First-principles data

PBEsol run on AlGaSeTe2 monolayer (α-In2Se3 type, Te-Al-Se-Ga-Te bottom to top), the polar form is the one with its fourfold metal below, in a form that is polar, but stacked as AbBaC, on the polar form's lattice (remark: not checked against measurements; the gap closes away from the polar form, so it's sensitive to the k-mesh; the polar form is unstable) finished: relative energy (polar phase set to zero) = 12.79 meV per 5-atom cell
r2SCAN+rVV10 run on α-In2Se3-type monolayer Al2SeTe2 (Se-Al-Te-Al-Te, bottom to top), the polar form is the one with its fourfold metal below, in a form with the polarity reversed, on its own relaxed lattice (remark: not checked against measurements) finished: relative energy (polar phase set to zero) = 81.71 meV per 5-atom cell